bilayer MgCl2 | r²SCAN+rVV10 | interfacial work of separation: 0.17 J/m^2 | tangential interface stiffness (Kt): 9.6 GPa/nm | van der Waals gap (nucleus to nucleus): 3.123 Å
film of Si (110) on AlP (110) | HSE06 | valence band step from the substrate to the film: 1.09 eV [observed: the interface of AlP with Si: valence band offset = 1.35 eV (Si's edge is the higher)]
1L-PtSeS/1L-ZrNI | r²SCAN+rVV10 with HSE06 band edges | conduction band step from the bottom layer to the top layer: -0.318 eV
CdMgSe (75% Cd)/GaSb interface, pseudomorphic on GaSb(110) | HSE06+SOC | valence band step from the second layer to the first layer: -1.675 eV | calculated Eg(first layer): 1.810 eV | calculated Eg(second layer): 0.593 eV